Simulation summary

Calculations on cubic Ti-Ru-Ir compound Ti₂RuIr in Fm3̄m with HSE06 yield a theoretical band gap E_g of 0.0 eV.
With HSE06, we obtain for monoclinic Ta-Ir compound TaIr₅ in C2/m a theoretical band gap E_g of 0.0 eV.
With PBEsol, we obtain for rhombohedral ZnSnTe₂ (zinc tin telluride) in R3̄m ((2+2) SL) a theoretical band gap E_g of 0.0 eV.
With HSEsol, we obtain for tetragonal Ga₂Co₂Ir₂FeHf in P4̄m2 a theoretical band gap E_g of 0.0 eV.
Calculations on monoclinic UAs₂O₆ in C2/m with HISS+SOC yield a theoretical band gap E_g of 3.7 eV.
Calculations on monoclinic MgMnMo₂O₈ (magnesium manganese molybdenum oxide) in P2 ((1+1) SL) with r²SCAN0 yield a theoretical band gap E_g of 2.9 eV.
Calculations on orthorhombic Cu₂AgI₂Br₂ in Cmm2 ((1+1) SL) with vdW-DF3-opt2 yield a theoretical band gap E_g of 0.0 eV.
Calculations on tetragonal ZrNiAuSi₂ (zirconium nickel gold silicide) in I4̄m2 with vdW-DF yield a theoretical band gap E_g of 0.0 eV.